tetragonal Cl5 Cs2 Ge1 I1 (space group I4mm, no. 107) was studied in LDA, where its effective mass of electrons equals 0.48 m_e. Within HISS+SOC, InGa4NAs4 (space group Cm) is found to have an effective mass of electrons of 0.07 m_e. Within r2SCAN+rVV10, a two-dimensional crystal of monoclinic Cl4 Ga1 O1 Ta1 (space group C2, no. 5) (3-layer) is found to have an effective mass of electrons of 0.76 m_e. Ba6MoW3O18 (space group R3) was studied in GAM, where its effective mass of electrons equals 5.37 m_e. A two-dimensional crystal of triclinic P1 S3 Zn1 (space group P1̄, no. 2) (1-layer) was studied in r2SCAN+D3(BJ), where its effective mass of electrons equals 0.62 m_e. monoclinic Ac1 H1 O2 (space group P2₁/m, no. 11) was studied in LDA, where its effective mass of electrons equals 0.38 m_e. MgZn4Se5 (space group I-4) was studied in GGA-PBEsol, where its effective mass of electrons equals 0.11 m_e. orthorhombic Fr1 H5 Rb4 (space group Immm, no. 71) was studied in r²SCAN, where its effective mass of electrons equals 0.56 m_e. monoclinic Cu1 S3 Sc5 Se5 (space group Cm, no. 8) was studied in GGA-PBEsol, where its effective mass of electrons equals 0.64 m_e. orthorhombic Ca2 Cd1 O3 (space group Immm, no. 71) was studied in GGA-PBEsol, where its effective mass of electrons equals 0.34 m_e. Within GGA-PBEsol, orthorhombic N2 Nb1 O1 Y1 (space group Pmc2₁, no. 26) is found to have an effective mass of electrons of 1.00 m_e. A two-dimensional crystal of monoclinic Hf1 S2 Se2 Zr1 (space group C2/m, no. 12) (1-layer) was studied in HSE06+D3(BJ), where its effective mass of electrons equals 0.47 m_e. hexagonal Ga1 O3 Sc1 (space group P6₃cm, no. 185) was studied in GGA-PBEsol, where its effective mass of electrons equals 0.43 m_e. A two-dimensional crystal of rhombohedral Bi2 Mg1 Te4 (space group R3̄m, no. 166) (2-layer) was studied in HISS (remark: doubtful), where its effective mass of electrons equals 0.12 m_e. orthorhombic Fe2 Ru4 Si3 Ti3 (space group Imm2, no. 44) was studied in r2SCAN+rVV10 (remark: doubtful), where its effective mass of electrons equals 0.46 m_e. Ag2SeS3 (space group Cc) was studied in TPSS, where its effective mass of electrons equals 0.43 m_e.